First-principles data

PET-MAD-S 1.6 (machine-learned potential) run on W2Nb2C3 in C2/m finished: formation energy from the elements = -0.29 eV per atom
HSE06 run on YPd2Al in P6_3/mmc finished: average volume per atom = 18.8 Å³/atom
B3PW91 run on Ba4NiSbO8 in Cmmm finished: magnetic moment = 0.07 μB per atom
r²SCAN run on WAu4 in I4/m, -1% uniaxial strain along [100] (remark: doubtful: the average over energy may be far from the value at the Fermi level itself, and can even change the other way) finished: DOS near E_F (about ±0.2 eV) = 0.894 states/eV per atom
HSE06+D3 run on SbN9 in R-3, at 2 GPa finished: ΔV/V = -10.40 %
r²SCAN+D3(BJ) run on Mo3PtS7Te in Pm, under uniaxial strain of -2.4% in the [100] direction finished: distance from Te to its farthest first-shell neighbor = 2.720 angstrom, mean lateral strain ε_lat = 0.512 %
CHGNet 0.3.0 (machine-learned potential) run on Fe13Ge3 in Pm-3m, under uniaxial strain of -1.5% in the [110] direction finished: average volume per atom = 11.7 Å³/atom
GGA-PBEsol run on Mg4AuCu2Ga in R-3m finished: DOS near E_F (about ±0.2 eV) = 0.277 states/eV per atom
r²SCAN run on Cu3AuSn6 in R-3m finished: DOS near E_F (about ±0.2 eV) = 0.389 states/eV per atom
r²SCAN-L run on Pb5Sn3 in P4/mmm (remark: doubtful: it includes the strain energy of another functional's geometry) finished: formation energy from the elements = 0.08 eV per atom
LMBJ run on ordered Mg0.5Zn0.5Se in Pmc2_1 finished: average electron effective mass = 0.23 m_e
HSE06 run on ordered CaCd0.5Zn0.5Se2 in Amm2 finished: computed VBM–CBM gap = 2.50 eV
PET-MAD-S 1.6 (machine-learned potential) run on Ti2TaRu3 in Cmmm finished: shear modulus (VRH average) = 91.59 GPa, aggregate Young's modulus Y (VRH) = 231.7 GPa, polycrystalline Poisson's ratio ν (Hill average) = 0.265, longitudinal wave velocity of the polycrystalline aggregate = 5.182 km/s, transverse sound velocity v_t of the polycrystalline aggregate = 2.930 km/s, θ_D from elastic constants = 393.0 K
GGA-PBEsol run on SrInB2O6 in R-3 finished: average volume per atom = 12.4 Å³/atom
GGA-PBEsol run on PtCoNi2B4 in Pm finished: density = 10.11 g cm⁻³, average nearest-neighbor distance = 1.962 angstrom, a = 3.949 angstrom, b = 3.033 angstrom, cell length c = 5.687 angstrom, ∠(a, c) of the conventional cell = 90.55 degrees
PET-OMAD-S+D3(BJ) (machine-learned potential) run on Sc2S2Se in R3m finished: formation energy from the elements = -1.92 eV per atom
GGA-PBEsol run on RaSb2O6 in P-31m finished: hole effective mass (harmonic mean over directions) = 2.082 m_e, shear modulus (VRH average) = 40.32 GPa, aggregate Young's modulus Y (VRH) = 105.5 GPa, single-crystal elastic constant C11 = 196.9 GPa, single-crystal elastic constant C12 = 95.11 GPa
B3LYP run on Ag2MnSiS4 in I-42m, spin spiral, turn angle 120° finished: magnetic moment = 0.01 μB per atom
PBEsol+SOC run on Rb3OsS4 in I4/mmm finished: magnetic moment = 0.04 μB per atom
r²SCAN+rVV10 run on ZrSn2PtS8 in P3m1 finished: computed lowest direct bandgap = 1.486 eV
WC run on VPd3 in Pm-3m, +4.5% uniaxial strain along [001], other dimensions held (remark: doubtful) finished: average band velocity magnitude at E_F = 2.056 10⁵ m/s
GGA-PBEsol run on La2Ni3Pd4 in Fmmm finished: DOS near E_F (about ±0.2 eV) = 0.782 states/eV per atom
GGA-PBEsol run on PtSe2 in Pnnm finished: computed VBM–CBM gap = 0.00 eV [experiment: PtSe2 (1T, P-3m1): band gap 0.62 eV (film, bilayer, scanning tunneling spectroscopy)]
LDA run on GeSeTe in Immm, at 3 GPa finished: DOS near E_F (about ±0.2 eV) = 0.363 states/eV per atom
GGA-PBEsol run on EuCo4As3 in P4/mmm, fixed EuCo4P3 cell finished: DOS near E_F (about ±0.2 eV) = 0.571 states/eV per atom, spin polarisation near the Fermi level = 12.12 %, maximum local spin moment = 6.648 μB
TASK run on V2MoO8 in Cmm2, under uniaxial strain of -0.75% in the [100] direction finished: hole effective mass (harmonic mean over directions) = 2.009 m_e
GGA-PBEsol run on Ba3InO in Pm-3m finished: average volume per atom = 31.8 Å³/atom
PBEsol+SOC run on Po in P3_221 (remark: doubtful: it relaxed to a cell whose proportions differ from the given one's by over 8%) finished: DOS near E_F (about ±0.2 eV) = 0.612 states/eV per atom, average band velocity magnitude at E_F = 7.634 10⁵ m/s
HSE06 run on Sr6MoW3O18 in R3 finished: computed lowest direct bandgap = 4.617 eV
SCAN run on TiPt2Al in P4/mmm finished: DOS near E_F (about ±0.2 eV) = 0.607 states/eV per atom, average band velocity magnitude at E_F = 3.891 10⁵ m/s
GGA-PBEsol run on RuGe4 in P3_121 finished: bulk elastic modulus = 113 GPa
HSE06 run on Nb2Ru3Sn2 in R3m, shear strain of +1.5% between the [1-100] and [11-20] directions finished: average nearest-neighbor distance = 2.650 angstrom, shortest Nb nearest-neighbour distance = 2.642 angstrom, distance from Nb to its farthest first-shell neighbor = 3.079 angstrom